Simulation summary

Cl2 Dy2 Ge1 [R-3m] was studied in HSE06+D3, where its crystal density equals 6.20 g/cm³ and its decomposition energy ΔEd (compound minus competing phases) equals 15 meV atom⁻¹. B1 S3 Sc4 [Cmmm] was studied in r²SCAN, where its crystal density equals 3.46 g/cm³, its decomposition energy ΔEd (compound minus competing phases) equals 21 meV atom⁻¹ and its total density of states (TDOS) at EF equals 0.23 per eV per atom. Ir1 Mo1 Si1 [Pnma] was studied in r²SCAN, where its crystal density equals 12.35 g/cm³, its decomposition energy ΔEd (compound minus competing phases) equals -35 meV atom⁻¹, its crystal binding energy relative to isolated atoms equals 6.37 eV/atom and its total density of states (TDOS) at EF equals 0.27 per eV per atom. Within r2SCAN+rVV10, Cr1 Ge1 Nb1 [P-62m] is found to have a crystal density of 7.83 g/cm³, a decomposition energy ΔEd (compound minus competing phases) of 17 meV atom⁻¹, a crystal binding energy relative to isolated atoms of 5.18 eV/atom and a total density of states (TDOS) at EF of 0.71 per eV per atom. Within r²SCAN, palmierite-type tribarium phosphate is found to have a crystal density of 5.22 g/cm³, a decomposition energy ΔEd (compound minus competing phases) of -144 meV atom⁻¹ and a crystal binding energy relative to isolated atoms of 5.89 eV/atom. Experimentally, it has a density of 5.25 g/cm³. Within r²SCAN, double perovskite La2CoIrO6 is found to have a crystal density of 8.34 g/cm³, a decomposition energy ΔEd (compound minus competing phases) of 27 meV atom⁻¹, a crystal binding energy relative to isolated atoms of 6.08 eV/atom and a total density of states (TDOS) at EF of 0.20 per eV per atom. Cd2 Hg1 Se3 [Cc] was studied in r2SCAN+rVV10, where its crystal density equals 6.41 g/cm³, its decomposition energy ΔEd (compound minus competing phases) equals 12 meV atom⁻¹ and its crystal binding energy relative to isolated atoms equals 2.47 eV/atom. Within r2SCAN+rVV10, B2 Bi2 O7 Sr1 [P63/m] is found to have a crystal density of 6.92 g/cm³, a decomposition energy ΔEd (compound minus competing phases) of -3 meV atom⁻¹ and a crystal binding energy relative to isolated atoms of 5.60 eV/atom. C1 Lu3 Mg1 [Pm-3m] was studied in r²SCAN, where its crystal density equals 8.28 g/cm³, its decomposition energy ΔEd (compound minus competing phases) equals -8 meV atom⁻¹, its crystal binding energy relative to isolated atoms equals 4.78 eV/atom and its total density of states (TDOS) at EF equals 0.49 per eV per atom. S2 Sn1 Ta1 [P63/mmc] was studied in r2SCAN+rVV10, where its crystal density equals 7.29 g/cm³, its decomposition energy ΔEd (compound minus competing phases) equals -19 meV atom⁻¹, its crystal binding energy relative to isolated atoms equals 5.46 eV/atom and its total density of states (TDOS) at EF equals 0.24 per eV per atom. When S2 Sn1 Ta1 (P63/mmc) is measured, the density is 7.31 g/cm³ (density from cell, neutron powder diffraction). Within r2SCAN+rVV10, Sn2As2Te5 [Cm] is found to have a crystal density of 6.39 g/cm³, a decomposition energy ΔEd (compound minus competing phases) of 31 meV atom⁻¹ and a crystal binding energy relative to isolated atoms of 2.94 eV/atom. Within r²SCAN, I1 La1 Te1 [Pnma] is found to have a crystal density of 5.51 g/cm³, a decomposition energy ΔEd (compound minus competing phases) of 18 meV atom⁻¹ and a crystal binding energy relative to isolated atoms of 4.31 eV/atom. Within r²SCAN, Cu1 Ge2 Pd8 [Immm] is found to have a crystal density of 10.80 g/cm³, a decomposition energy ΔEd (compound minus competing phases) of 27 meV atom⁻¹, a crystal binding energy relative to isolated atoms of 4.36 eV/atom and a total density of states (TDOS) at EF of 0.39 per eV per atom. B1 Cu2 In1 S4 [I-4] was studied in r²SCAN, where its crystal density equals 4.53 g/cm³, its decomposition energy ΔEd (compound minus competing phases) equals 27 meV atom⁻¹ and its crystal binding energy relative to isolated atoms equals 4.03 eV/atom. Within r²SCAN, wittichenite (BiCu3S3) is found to have a crystal density of 6.12 g/cm³, a decomposition energy ΔEd (compound minus competing phases) of 12 meV atom⁻¹ and a crystal binding energy relative to isolated atoms of 3.55 eV/atom. As measured, it has a density of 6.19 g/cm³ (wittichenite, calculated from X-ray cell). Within r²SCAN, barium hexagallate (BaGa12O19) [P63mc] is found to have a crystal density of 6.31 g/cm³, a decomposition energy ΔEd (compound minus competing phases) of 0 meV atom⁻¹ and a crystal binding energy relative to isolated atoms of 4.99 eV/atom. B2 Gd1 Ru3 [P6/mmm] was studied in r²SCAN, where its crystal density equals 10.13 g/cm³, its decomposition energy ΔEd (compound minus competing phases) equals 7 meV atom⁻¹, its crystal binding energy relative to isolated atoms equals 6.35 eV/atom and its total density of states (TDOS) at EF equals 0.63 per eV per atom. Within r²SCAN, YPt2Zn4 [I4/mmm] is found to have a crystal density of 10.99 g/cm³, a decomposition energy ΔEd (compound minus competing phases) of 122 meV atom⁻¹, a crystal binding energy relative to isolated atoms of 3.65 eV/atom and a total density of states (TDOS) at EF of 0.28 per eV per atom. Within r²SCAN, double perovskite Ba2LuNbO6 is found to have a crystal density of 7.19 g/cm³, a decomposition energy ΔEd (compound minus competing phases) of -85 meV atom⁻¹ and a crystal binding energy relative to isolated atoms of 6.60 eV/atom. Within r2SCAN+rVV10, N1 Ta2 Zr1 [P4/nmm] is found to have a crystal density of 12.69 g/cm³, a decomposition energy ΔEd (compound minus competing phases) of 37 meV atom⁻¹, a crystal binding energy relative to isolated atoms of 7.85 eV/atom and a total density of states (TDOS) at EF of 0.61 per eV per atom. Within r²SCAN, Cd1 S1 Te1 Zn1 [R3m] is found to have a crystal density of 5.21 g/cm³, a decomposition energy ΔEd (compound minus competing phases) of 196 meV atom⁻¹ and a crystal binding energy relative to isolated atoms of 2.51 eV/atom. Within r2SCAN+rVV10, Rb2 S3 Si1 [C2/m] is found to have a crystal density of 2.82 g/cm³, a decomposition energy ΔEd (compound minus competing phases) of -40 meV atom⁻¹ and a crystal binding energy relative to isolated atoms of 3.94 eV/atom. Al1 Co2 Gd2 [Immm] was studied in r²SCAN, where its crystal density equals 7.94 g/cm³, its decomposition energy ΔEd (compound minus competing phases) equals 32 meV atom⁻¹, its crystal binding energy relative to isolated atoms equals 4.45 eV/atom and its total density of states (TDOS) at EF equals 0.76 per eV per atom. Within r²SCAN, nickel orthotitanate (Ni2TiO4) [Fd-3m] is found to have a crystal density of 5.29 g/cm³, a decomposition energy ΔEd (compound minus competing phases) of 0 meV atom⁻¹ and a crystal binding energy relative to isolated atoms of 5.71 eV/atom. N3 P1 Th3 [R3m] was studied in r²SCAN, where its crystal density equals 9.51 g/cm³, its decomposition energy ΔEd (compound minus competing phases) equals -4 meV atom⁻¹ and its crystal binding energy relative to isolated atoms equals 6.93 eV/atom. Fe8 Ga1 [I4/mmm] was studied in OFR2, where its crystal density equals 8.41 g/cm³ and its total density of states (TDOS) at EF equals 0.89 per eV per atom. C1 N3 Sc8 [R-3m] was studied in r²SCAN, where its crystal density equals 3.50 g/cm³, its decomposition energy ΔEd (compound minus competing phases) equals 25 meV atom⁻¹, its crystal binding energy relative to isolated atoms equals 5.74 eV/atom and its total density of states (TDOS) at EF equals 0.59 per eV per atom. Ag2 As1 Cu1 Se4 [I-4] was studied in r²SCAN, where its crystal density equals 5.72 g/cm³, its decomposition energy ΔEd (compound minus competing phases) equals 20 meV atom⁻¹ and its crystal binding energy relative to isolated atoms equals 2.96 eV/atom. C15 ZrZn2 was studied in r²SCAN, where its crystal density equals 7.42 g/cm³, its decomposition energy ΔEd (compound minus competing phases) equals -52 meV atom⁻¹, its crystal binding energy relative to isolated atoms equals 3.25 eV/atom and its total density of states (TDOS) at EF equals 0.44 per eV per atom. As measured, ZrZn2 (Fd-3m) has a density of 7.16 g/cm³ (cubic). Within r²SCAN, Sb1 Sc2 Sn1 [Cmcm] is found to have a crystal density of 5.55 g/cm³, a decomposition energy ΔEd (compound minus competing phases) of 24 meV atom⁻¹ and a total density of states (TDOS) at EF of 0.37 per eV per atom. Ru1 Ta8 [R-3] was studied in r2SCAN+rVV10, where its crystal density equals 16.52 g/cm³, its decomposition energy ΔEd (compound minus competing phases) equals 18 meV atom⁻¹, its crystal binding energy relative to isolated atoms equals 8.29 eV/atom and its total density of states (TDOS) at EF equals 0.95 per eV per atom. Co1 In4 [Im-3m] was studied in r2SCAN+rVV10, where its crystal density equals 7.63 g/cm³, its decomposition energy ΔEd (compound minus competing phases) equals 27 meV atom⁻¹, its crystal binding energy relative to isolated atoms equals 3.10 eV/atom and its total density of states (TDOS) at EF equals 0.48 per eV per atom.